Calculated properties

hydroxylated (101) surface of α-cristobalite SiO2 with 4.9 single silanol groups nm⁻², etch step (*NH)2(*O)SiF + HF(g) + HF(g) → (*NH)(*O)SiF2···*NH2 + HF(g) (HF adding across the Si-N back bond, with a second HF as the proton's relay; NH in place of two of the site's O neighbours), 1.63 nm² surface cell
functional: ωB97M-V//r²SCAN+rVV10
remark: not checked against measurements
co-adsorption energy of both molecules before reaction (negative if bound): -0.88 eV
reaction energy (from the separated reactants to the separated products): -0.29 eV
reaction energy (from the separated reactants to the separated products, at the best site found): -0.50 eV
reaction energy (from the separated reactants to the adsorbed products, before desorption): -0.90 eV

Si(100)-(2×1), with one H on each dimer atom, etch step (*Si)2(*SiH)SiH + HF(g) + H2O(g) → (*Si)2SiHF + *SiH2 + H2O(g) (HF breaking the Si-Si dimer bond, with H2O as the proton's relay), 1.18 nm² cell
functional: rev-vdW-DF2//r²SCAN+rVV10
remark: not checked against measurements
co-adsorption energy of both molecules before reaction (negative if bound): -0.64 eV
reaction energy (from the separated reactants to the separated products): -1.15 eV
reaction energy (from the separated reactants to the adsorbed products, before desorption): -1.36 eV
desorption energy of the gaseous product: 0.21 eV